Compound  Symmetry  System  Theory  Remark  Result
WMo3Se4Te4  Imm2  -  GGA-PBE  -  hole mass (harmonic mean over directions) 1.253 m_e
ScGaN2  P3m1  -  DFT-LDA  -  hole mass (harmonic mean over directions) 2.533 m_e
KNaMgF4  I4mm  -2.4% equibiaxial strain in (001)  mBJ  doubtful  hole mass (harmonic mean over directions) 6.748 m_e
BeZnSTe  Cm  -  r2SCAN meta-GGA  doubtful  hole mass (harmonic mean over directions) 0.342 m_e
NaFeBr4  P4/mmm  -  r2SCAN meta-GGA  doubtful  hole mass (harmonic mean over directions) 1.009 m_e
Sc2YAlO6  R3  -  DFT-LDA  doubtful  hole mass (harmonic mean over directions) 1.253 m_e
MgHg2Zn5Te8  P3m1  -  GGA-PBEsol  doubtful: the gap is so narrow that the bands may be inverted  hole mass (harmonic mean over directions) 0.146 m_e
Ge5SiN8  R-3m  -  GGA-PBEsol  -  hole mass (harmonic mean over directions) 0.757 m_e; shear modulus (Hill average) 179.4 GPa; Young's modulus (Hill average) 432.4 GPa; elastic constant C11 525.3 GPa; elastic constant C12 126.8 GPa
K2NiF4-type Sr2SnO4  I4/mmm  +2% equibiaxial strain in (100)  GGA-PBEsol  -  hole mass (harmonic mean over directions) 1.361 m_e; energy relative to the unstrained cell 9.425 meV/atom; mean in-plane stress, positive in tension 5.092 GPa
InGa3Se3S  P3m1  +4.5% shear strain between [11-20] and [0001]  PBE+D3(BJ)  -  hole mass (harmonic mean over directions) 0.203 m_e; energy relative to the unstrained cell 1.502 meV/atom; shear stress 0.399 GPa
CuSbCl4  P2/m  -  PBEsol+D3  doubtful  hole mass (harmonic mean over directions) 1.084 m_e
Li2Hf2O5  P4/mmm  -  DFT-LDA  -  hole mass (harmonic mean over directions) 1.635 m_e
Na2BiSbO6  R3  +1% equibiaxial strain in (0001)  PBE+D3(BJ)  doubtful  hole mass (harmonic mean over directions) 5.498 m_e
W4S5Se3  Cm  under uniaxial strain of +1% in the [001] direction, other dimensions fixed  GFN1-xTB (tight binding)  doubtful  hole mass (harmonic mean over directions) 1.261 m_e
In3AlGa2N6  P31m  uniaxial [0001] strain of -1.5%  GGA-PBE  -  hole mass (harmonic mean over directions) 0.313 m_e
SnSSe  P-3m1  +1% equibiaxial strain in (0001)  PBE+D3(BJ)  -  hole mass (harmonic mean over directions) 0.616 m_e; energy relative to the unstrained cell 1.880 meV/atom; mean in-plane stress, positive in tension 1.229 GPa